Simulation summary

| crystal | symmetry | functional | maximum zone-centre vibrational frequency of the computational cell [cm^-1] |
|---|---|---|---|
| AgGa$_{2}$AsS$_{2}$ | I-4m2, tetragonal | PET-MAD-S 1.6 (machine-learned potential) | 332.8 |